Ni2Sc2O7 in Fd-3m by r2SCAN -> electronic band gap at the r2SCAN level without SOC 1.00 eV